Simulation summary

Compound, System, Functional, Remark, Result
m-hafnium dioxide, "barium substituting for hafnium complexed with tin substituting for hafnium, lowest formation energy configuration for each q", DD-r²SCAN, not checked against measurements, "lowest principal value of the elastic dipole (positive if it expands the crystal) (charge -2, Fermi level at the valence band top) 19.2 eV; middle principal value of the elastic dipole (positive if it expands the crystal) (charge -2, Fermi level at the valence band top) 25.3 eV; highest principal value of the elastic dipole (positive if it expands the crystal) (charge -2, Fermi level at the valence band top) 44.9 eV"
isolated slab with 6 metal-atom layers built from bulk ferroelectric Pca21 Hf₀.₅Zr₀.₅O₂ in the (111) orientation, "polar axis c, Hf and Zr in alternate planes, 1×2 cell, with 2 × (OH⁻ added on the positive face and H⁺ added on the negative face), doped with 1 Si for Hf per 91 Å² cell, dopants in the middle layers", PBEsol on r²SCAN+rVV10 geometries, not checked against measurements; sensitive to the arrangement of H; its sign can depend on which middle layer the dopants took, change on doping in the vacuum-level step (polarization's positive face minus polarization's negative face) 0.00 eV
amorphous SiO2 with 4.1 OH per nm², "etch step (*O)SiF3 + HF(g) → *OH + SiF4(g) (HF breaking the last Si-O back bond; once the site has reacted with 2 HF), at a site where one Si atom starts bonded to F at 1.56, F at 1.57, F at 1.57, O at 1.60 Å, 1.45 nm² cell", rev-vdW-DF2//r²SCAN+rVV10, "not checked against measurements; one patch of a glass that a learned potential made; one site of one small amorphous model; the surface is metastable, as it has a lower form", adsorption energy before reaction (negative if bound) -0.58 eV
HCO adsorbed on Ru(0001) precovered with 9.8 O per nm², 1.02 nm² cell, r²SCAN+rVV10//rev-vdW-DF2, the same calculation in rev-vdW-DF2 missed its lab check on clean surfaces, "formation energy (against CH4(g), H2O(g) and H2(g)) 1.70 eV"